Computed values

At the PBEsol on HSE06 geometries level, the (Li(i) + Fe(Ga)) complex in GaN (charge 0, spin 2, about Cs symmetry, nucleus: Ga with 4 N at 1.91 to 1.96 Å, 3.15 Å from the atom with the most spin, mean of 2 alike) shows a quadrupole coupling eQVzz/h of ⁶⁹Ga of -7.47 MHz and a net spin on the atom (in its Voronoi cell) of 0.011 electrons.